First-principles data

Calculations on Mg10Al3Sn (space group Cm) with DFT (PBE) yield a Sn-site bond length averaged over the 10 nearest neighbours of 3.054 angstrom.